Computed values

AgPSe [Pnma], -1.6% biaxial strain in the (001) plane by MVS → mean density of states in a window of roughly ±0.4 eV centred on EF 0.089 states/eV per atom
Bi2Sr2S7 [Imma] by HSE → mean density of states in a window of roughly ±0.4 eV centred on EF 0.199 states/eV per atom
CuAg3V4O12 [Immm], +3% biaxial strain in the (001) plane, other dimensions held by r²SCAN (remark: doubtful: the average over energy may be far from the value at the Fermi level itself, and can even change the other way) → mean density of states in a window of roughly ±0.4 eV centred on EF 0.375 states/eV per atom
LuLa6Se8 [Fm-3m] by MS-PBEl → mean density of states in a window of roughly ±0.4 eV centred on EF 0.463 states/eV per atom
SnAuSb [P-43m] by PBEsol+D3(BJ) (remark: doubtful) → mean density of states in a window of roughly ±0.4 eV centred on EF 0.348 states/eV per atom
HfZrTi2Nb4Ge4 [Amm2], -1% uniaxial strain along [100] by GGA-PBEsol → mean density of states in a window of roughly ±0.4 eV centred on EF 0.542 states/eV per atom, total energy per atom referenced to zero strain 1.681 meV atom⁻¹, uniaxial tensile stress (negative in compression) -2.967 GPa
La2Pd [Pnma] by r²SCAN → mean density of states in a window of roughly ±0.4 eV centred on EF 1.004 states/eV per atom
Al6Ga2Mn [P-62m], ordering with P-62m symmetry, 0% of pairs unlike by r²SCAN → mean density of states in a window of roughly ±0.4 eV centred on EF 0.340 states/eV per atom
Bi2FeBa7O2 [I4/mmm] by TASK (remark: doubtful) → mean density of states in a window of roughly ±0.4 eV centred on EF 0.192 states/eV per atom, degree of spin polarisation around EF -49.24 %
In5GaP2As4 [P4mm], at 4.5 GPa by r²SCAN → mean density of states in a window of roughly ±0.4 eV centred on EF 0.431 states/eV per atom
La2Fe2SiGe3 [Cm] by r²SCAN → mean density of states in a window of roughly ±0.4 eV centred on EF 0.541 states/eV per atom, energy relative to the ordered Pm structure 32.34 meV atom⁻¹
In4SnTe7 [P-3m1] by r2SCAN+rVV10 → mean density of states in a window of roughly ±0.4 eV centred on EF 0.290 states/eV per atom
Pd7Pt3Fe2 [C2/m] by PBEsol+SOC → mean density of states in a window of roughly ±0.4 eV centred on EF 1.083 states/eV per atom, maximum local spin moment 3.243 Bohr magnetons, magnitude of the largest atomic orbital magnetic moment 0.076 Bohr magnetons
AgCo2S4 [Fd-3m], at a pressure of 2.5 GPa by vdW-DF-cx → mean density of states in a window of roughly ±0.4 eV centred on EF 0.527 states/eV per atom
Ga2AlN2As [P63mc] by r2SCAN+rVV10 → mean density of states in a window of roughly ±0.4 eV centred on EF 0.151 states/eV per atom
Bi3CuAuCo [P-3m1], (11-20) biaxial strain, ε = -2.4% by HLE17 → mean density of states in a window of roughly ±0.4 eV centred on EF 0.609 states/eV per atom
Pd9CoMn2 [P4/mmm] by r²SCAN → mean density of states in a window of roughly ±0.4 eV centred on EF 0.744 states/eV per atom, degree of spin polarisation around EF -27.28 %, maximum local spin moment 4.080 Bohr magnetons
RuMnCaSi2 [I-4m2], ↑↑↓ spin order by GGA-PBEsol → mean density of states in a window of roughly ±0.4 eV centred on EF 0.655 states/eV per atom, degree of spin polarisation around EF -3.90 %, maximum local spin moment 2.203 Bohr magnetons, ΔE vs. the calculation with initially parallel spins 128.8 meV per Mn atom
Mo6MnFeAl4C4 [Cm], +2.4% uniaxial strain along [010], other dimensions held by r²SCAN → mean density of states in a window of roughly ±0.4 eV centred on EF 0.471 states/eV per atom, degree of spin polarisation around EF -17.16 %, maximum local spin moment 2.338 Bohr magnetons, total energy per atom referenced to zero strain 7.450 meV atom⁻¹, uniaxial tensile stress (negative in compression) 7.487 GPa
Al4Rh4Ir4In3Cd [P-43m] by r²SCAN → mean density of states in a window of roughly ±0.4 eV centred on EF 0.323 states/eV per atom
Sc2Cu2YTe2O4 [I4/mmm] by rev-vdW-DF2 → mean density of states in a window of roughly ±0.4 eV centred on EF 0.144 states/eV per atom
GaAl2Fe9 [P-3m1] by HSE → mean density of states in a window of roughly ±0.4 eV centred on EF 0.456 states/eV per atom, degree of spin polarisation around EF -42.86 %, maximum local spin moment 3.034 Bohr magnetons
Al6PtIrRh4 [P4/mmm] by WC → mean density of states in a window of roughly ±0.4 eV centred on EF 0.311 states/eV per atom
WV3Ge8 [Immm] by r²SCAN → mean density of states in a window of roughly ±0.4 eV centred on EF 0.391 states/eV per atom